Computed values

| Compound | System | Method | Remark | N contribution to the conduction band minimum [%] | Conduction-band-edge spin splitting ΔEc (minority − majority) [eV] |
|---|---|---|---|---|---|
| Si3Ge:N (P-4m2, [N] = 3.8×10²⁰ cm⁻³, 1.04% of Si sites) | ordered alloy, periodic array of neutral dopants, site beside 4 Si, at the undoped r2SCAN lattice, site symmetry m, no spin-orbit coupling | LAK on r2SCAN geometries | not checked against measurements; another form is close in energy, and other methods may prefer it | 0.0 | 0.005 |
| 4H-SiC (P63mc) with N on 0.781% of the Si sites (3.8×10²⁰ cm⁻³) | periodic array of neutral dopants, site beside 4 C (quasi-cubic), at the undoped r2SCAN lattice, site symmetry m, no spin-orbit coupling | LAK on r2SCAN geometries | not checked against measurements; another form is close in energy, and other methods may prefer it | 1.1 | 0.011 |